First-principles data

Compound, Space group, Theory, Lattice constant a [Å], Lattice constant b [Å], Lattice constant c [Å], Density [g/cm³], Mean distance to the nearest neighbour [Å], Β of the conventional cell [°]
AgBi2F8, C2/m, GGA-PBEsol, 14.89, 3.594, 5.860, 7.506, 2.294, 106.9